Calculated properties

With DFT-PBE, we obtain for MnCdTe2 (R3m) (spins alternating (10-10) planes) a largest on-site spin moment of 4.765 μB.